DFT results

formula, system, theory, remark, Fermi level above the amorphous In2O3 VBM at which charge states +2 and +1 have equal formation energy [eV]
V_O with 2 La replacing 2 adjacent Hf near the a-HfO2/a-In2O3 interface, 1.0 Å into the amorphous HfO2 from interface 1, HISS, one site in one model; a metastable level in HSE06; involves a charge at which the stack's own anions bond to each other; the same calculation in HSE06 missed its lab check, 2.39